Crystal  Space group  System  Theory  Remark  Result
Ti3Rh  Pm-3n  on the lattice of Ti3Au  r²SCAN  -  density of states within about 0.2 eV of the Fermi level 1.444 states/eV per atom
Ti3CoIr2Al6  Cmmm  at 15 GPa  PET-OMAD-S (machine-learned potential)  -  volume 13.2 Å³/atom
Mg2Hg2SSe3  P3m1  -  MACE-MPA-0 (machine-learned potential)  without LO-TO splitting  highest zone-center phonon frequency 329 cm-1
Mg2NbPd2Au  I4/mmm  -  r²SCAN  -  volume 16.2 Å³/atom
YZr2Ni2  I4/mmm  cell parameters taken from YTa2Ni2  N12  -  density of states within about 0.2 eV of the Fermi level 1.361 states/eV per atom
Ti4ZnCoN2  Amm2  ε_biax = +1.2% in the (010) plane  HISS  -  volume 11.9 Å³/atom
KAgF6  R-3m  at 4.5 GPa  PET-MAD-S 1.6+D3(BJ) (machine-learned potential)  -  volume 12.8 Å³/atom
Sr8RuPt3  Pm-3m  -  MACE-MPA-0 (machine-learned potential)  -  lowest optical phonon at the zone centre (negative if imaginary) 16.46 cm⁻¹
Zr4Ge2CN  P-3m1  -  PET-OMat-S (machine-learned potential)  -  bulk modulus 146 GPa
iodyl fluoride  Cc  -  DD-RSH-CAM  -  theoretical smallest direct gap 4.747 eV
Cd4Br5Cl3  Pm  -  PET-OMAD-S+D3(BJ) (machine-learned potential)  -  shear modulus (Hill average) 11.41 GPa; Young's modulus (Hill average) 29.65 GPa; highest zone-centre vibration of the computed cell 219.1 cm⁻¹; energy of mixing from CdBr2 and CdCl2 in the R-3m structure 2.893 meV/atom; Poisson's ratio (Hill average) 0.299
NaGaSn  P63/mmc  -  HSE  -  volume 28.1 Å³/atom